{"compound": "Ti2AgCu", "space_group": "P4mm", "method": "r2SCAN+SOC", "average DOS within approximately ±0.2 eV of the Fermi level [states/eV per atom]": 0.547, "average Fermi velocity [10⁵ m/s]": 3.933}